crystal	system	method	remark	log10(rate/s⁻¹) per free site, from the gas at 1 Torr and 25 °C	log10(rate/s⁻¹) per free site, from the gas at 1 Torr and 250 °C	log10(rate/s⁻¹) per free site, from the gas at 1 Torr and 600 °C	log10 k (k in s⁻¹) at 25 °C, starting from the adsorbed state	log10 k (k in s⁻¹) at 250 °C, starting from the adsorbed state
Si(111), with one F on each top Si atom	etch step ClF(g) → Cl (on the site's own Si) + F (on the site's own Si), with the surface's Si-Si (the named bond) and Si-F parted (the first reaction of ClF near the Si-Si back bond of (*Si)3SiF), 1.15 nm² cell	transition-state theory on r²SCAN+rVV10	this method missed its lab check on barriers; another bond may react more easily	-2.3	0.0	1.4	5.5	8.7